First-principles data

ScAl2F9 (P-3m1) / DFT-r2SCAN (remark: doubtful) / hole mass (harmonic mean over directions): 2.766 m_e